Simulation summary

- ZrTiSb in I4/mmm: DFT (r2SCAN) site-averaged Ti spin moment (incl. induced contributions) 0.59 μ_B